La,Ta-codoped polar orthorhombic ZrO2 (Pca2₁) with 6.25% La and 6.25% Ta on the cation sites, zero external stress, random alloy modelled by one Zr28La2Ta2O64 SQS
functional: DFT-LDA
remark: not checked against measurements
mean optical permittivity: 5.52

Sc,F-codoped polar orthorhombic HfO2 (Pca2₁) with Sc on 3.12% of cation sites and F on 1.56% of anion sites, zero external stress, random alloy modelled by one Hf31ScO63F SQS
functional: HSE06 hybrid DFT
remark: not checked against measurements
mean optical permittivity: 4.39

P42/nmc-phase HfO2 with 6.25% Sc cation substitution, charge-compensated by vacancies on 1.56% of O sites, plus uncompensated vacancies on another 3.12% of O sites, zero external stress, random alloy modelled by one Hf30Sc2O61 SQS
functional: DFT-LDA
remark: not checked against measurements; the tetragonal cell is distorted, and is tetragonal only on average
mean optical permittivity: 5.60

tetragonal (P42/nmc) ZrO2, clamped to the polar phase's (001) plane at -1% biaxial strain, in its own lowest orientation
functional: r2SCAN+rVV10
remark: not checked against measurements
mean optical permittivity: 5.10

polar orthorhombic (Pca21) HfO2 with Ta on 3.12% of the cation sites and N on 1.56% of the anion sites, stress-free, one quasi-random Hf31TaO63N cell
functional: r2SCAN+rVV10
remark: not checked against measurements
mean optical permittivity: 4.82

t-phase HfO2 (P42/nmc) doped with 3.12% La (cation-site basis) and 1.56% F (anion-site basis), zero external stress, random alloy modelled by one Hf31LaO63F SQS
functional: HSE06 hybrid DFT
remark: not checked against measurements; the tetragonal cell is distorted, and is tetragonal only on average
mean optical permittivity: 4.37

P42/nmc tetragonal HfO2 containing 6.25% calcium and 6.25% molybdenum on the metal sites, zero external stress, random alloy modelled by one Hf28Ca2Mo2O64 SQS
functional: DFT-LDA
remark: not checked against measurements; the tetragonal cell is distorted, and is tetragonal only on average; the cell is held, and may deform if free
mean optical permittivity: 5.32

HfO2 in the tetragonal P42/nmc phase with 6.25% titanium substitution on the cation sublattice, zero external stress, random alloy modelled by one Hf30Ti2O64 SQS
functional: r2SCAN+rVV10
remark: not checked against measurements; the tetragonal cell is distorted, and is tetragonal only on average; the cell is held, and may deform if free
mean optical permittivity: 4.82